Ir2OS3 in Pnma / r2SCAN+rVV10 / energy of formation -0.58 eV per atom
ZnNb₂Te₄ (zinc niobium telluride) in No. 216 / r2SCAN+rVV10 (remark: the magnetic order is undecided) / largest atomic moment 0.73 μB / magnetisation 0.12 T / size of the spin polarisation at Fermi level 100 % / lead of parallel spins over the best other order 3.3 meV per magnetic atom
Y₂Cr₃S₁₂ (yttrium chromium sulfide) in No. 2 / r2SCAN meta-GGA / bulk modulus 52 GPa
CaCoN (calcium cobalt nitride) in No. 131 / DFT (PBEsol) / energy of formation -0.68 eV per atom
Sc₄As₂S₃ in No. 5 / r2SCAN+rVV10 / density 3.76 g/cm³ / energy above competing phases 19 meV/atom / cohesive energy 5.51 eV/atom / states at Fermi level 0.06 per eV per atom
VIn₂MgLi₂O₆ in No. 12, start: r²SCAN+U / G0W0@r2SCAN+U with spin-orbit coupling / splitting of the conduction edge between the spins by G0W0 from r2SCAN+U with spin-orbit coupling 0.00 eV
CoAg₂Ge₂Te₅ in No. 4 / r2SCAN+rVV10 / energy of formation 0.01 eV per atom
Hf₃TaSb₄ (hafnium tantalum antimonide) in No. 146 / r2SCAN meta-GGA / volume 21.4 Å³ per atom